Calculated properties

| Formula | Case | Method | Remark | Result |
|---|---|---|---|---|
| unsaturated bond on a Si atom bonded to three other Si atoms, close to the interface of HfSiO4 on Si(001) | 0.5 Å into the Si from interface 2, the lower (001) face of Si against HfSiO4, total charge 0, reaction: Si• + H2O → Si-OH + H | LC-ωPBE | one path at one site in one model; the released atom ends up bonded, not free; an end point may not be fully relaxed; more than one step, with one saddle converged; not checked against measurements | ΔETS vs. DB⁰ + H2O(g) 0.97 eV |
| unsaturated bond on a Ge atom bonded to three other Ge atoms, close to the interface of GeO2 on Ge(001) | 0.9 Å into the Ge from interface 1, total charge 0, reaction: Ge• + H2O → Ge-OH + H | DFT-HSE06 | one path at one site in one model; the bonds that change differ from those named; the released atom ends up bonded, not free; an end point may not be fully relaxed; may include a change elsewhere in the stack; more than one step, with one saddle converged; not checked against measurements | ΔETS vs. DB⁰ + H2O(g) 1.75 eV |
| gallium dangling bond back-bonded to three arsenic atoms near the interface of HfO2 with the (110) surface of GaAs | 1.0 Å into the GaAs from interface 2, the lower (110) face of GaAs against HfO2, total charge 0, reaction: Ga• + H2O → Ga-OH + H | DFT-r2SCAN | one path at one site in one model; the released atom ends up bonded, not free; not checked against measurements | ΔETS vs. DB⁰ + H2O(g) 0.35 eV; final-state energy, EFS, with the bare neutral dangling bond and H2O in the gas phase as the energy zero -0.52 eV |
| a Si dangling bond (backed by three O) near the interface of SiO2 on Si0.75Ge0.25(110) strained to Si | 4.3 Å into the amorphous SiO2 from interface 2, total charge 0, reaction: Si• + H2O → Si-OH + H | LC-ωPBE | one path at one site in one model; an end point may not be fully relaxed; r2SCAN's zero-point terms may not suit the hybrids; not checked against measurements | ΔETS vs. DB⁰ + H2O(g) 0.51 eV |
| unsaturated bond on a Si atom bonded to three other Si atoms, close to the interface of HfO2 on Si(001) | 0.7 Å into the Si from interface 2, the lower (001) face of Si against HfO2, total charge 0, reaction: Si• + H2O → Si-OH + H | DFT-r2SCAN | one path at one site in one model; the bonds that change differ from those named; the released atom ends up bonded, not free; only one step of a longer route, starting from an intermediate; not checked against measurements | ΔETS vs. DB⁰ + H2O(g) -0.63 eV; final-state energy, EFS, with the bare neutral dangling bond and H2O in the gas phase as the energy zero -2.32 eV |
| a Si dangling bond (backed by two O and one Si) near the interface of SiO2 on Si(111) | 1.4 Å into the amorphous SiO2 from interface 1, total charge 0, reaction: Si• + H2O → Si-OH + H | r2SCAN+rVV10 | one path at one site in one model; the bonds that change differ from those named; the released atom ends up bonded, not free; an end point may not be fully relaxed; only one step of a longer route, starting from an intermediate; not checked against measurements | ΔETS vs. DB⁰ + H2O(g) -0.72 eV; final-state energy, EFS, with the bare neutral dangling bond and H2O in the gas phase as the energy zero -1.39 eV |